First-principles data

When trigonal Hf1 S2 Se2 Sn1 [P-3m1, trigonal] is calculated with rev-vdW-DF2, the me* is 0.45 m_0.
When monoclinic Se4 Sn1 Zr1 [P2/m, monoclinic] is calculated with r²SCAN+D3(BJ), the heat of formation is -0.95 eV per atom.
We ran DFT (PBEsol) on tetragonal ordered Mg0.25Cd0.25Zn0.5S [I-42m, tetragonal] (+2.25% biaxial strain in the (001) plane) and found that its mh* (harmonic average over directions) is 0.480 m_0, its strain energy Es is 4.163 meV per atom and its mean in-plane stress σ∥ (positive = tensile) is 1.433 GPa.
When rhombohedral Ag1 La1 Se2 [R-3m, rhombohedral] is calculated with DFT (r2SCAN), the me* is 1.00 m_0.
We ran PBEsol+DMFT on tetragonal Co1 Ga5 Pd4 [P4/mmm, tetragonal] and found that its maximum long-time d-shell magnetic moment in the paramagnetic phase is 0.349 Bohr magnetons, its max. instantaneous d moment is 1.371 Bohr magnetons and its quasiparticle mass enhancement factor m*/mb is 1.273.
We ran r²SCAN+D3(BJ) on hexagonal Na1 Nb1 S2 [P-6m2, hexagonal] (-2% biaxial strain in the (0001) plane) and found that its me* is 0.51 m_0.
We ran DFT (PBEsol) on orthorhombic Co5 Ir1 Ni1 [Cmmm, orthorhombic] (+3% biaxial strain in the (100) plane, other dimensions held) and found that its magnetic moment is 1.27 μB per atom.
We ran hybrid DFT (HSE06) on BaYCu2Ge2 [P-3m1] (remark: doubtful: it includes the strain energy of another functional's geometry) and found that its heat of formation is -0.61 eV per atom.
When tetragonal Al4 Co5 [I4/mmm, tetragonal] (-3% biaxial strain in the (001) plane) is calculated with PBEsol+DMFT, the maximum long-time d-shell magnetic moment in the paramagnetic phase is 0.396 Bohr magnetons, the max. instantaneous d moment is 1.420 Bohr magnetons and the quasiparticle mass enhancement factor m*/mb is 1.684.
When Zn3SiS2F6 [P-3m1] is calculated with MS0, the me* is 0.48 m_0.
When monoclinic Nb3 S7 Te1 W1 [Pm, monoclinic] is calculated with PBEsol+DMFT, the maximum long-time d-shell magnetic moment in the paramagnetic phase is 0.237 Bohr magnetons, the max. instantaneous d moment is 1.692 Bohr magnetons and the quasiparticle mass enhancement factor m*/mb is 1.131.
When trigonal carbon diselenide [P-3m1, trigonal] is calculated with DFT (r2SCAN) (remark: doubtful: it includes the strain energy of another functional's geometry), the energy per atom referenced to the Pbcn structure is 831.8 meV per atom.
When trigonal magnesium metaphosphate [P-31m, trigonal] (on the lattice of MgAs2O6) is calculated with DFT (r2SCAN), the theoretical VBM–CBM gap is 4.47 eV.
When monoclinic Co1 Pd5 [C2/m, monoclinic] is calculated with DFT (PBEsol), the average distance from the Pd site to its 12 nearest neighbors is 2.707 Å.
When trigonal In1 Mg2 Y3 [P-3m1, trigonal] is calculated with MS2, the theoretical VBM–CBM gap is 0.00 eV.
When K4Pb4As2SbP [Cm] is calculated with HSE12, the theoretical smallest direct gap is 0.987 eV.